Q: What does r2SCAN give for Hf4Sc3 [P6_3/m, #176]?
A: The density of states at the Fermi energy is 1.06 per eV per atom.